First-principles data

Q: What does r²SCAN give for ordered Pt₃Si₀.₅Ge₀.₅ (I-42m)?
A: The density of states within about 0.2 eV of the Fermi level is 0.249 states/eV per atom.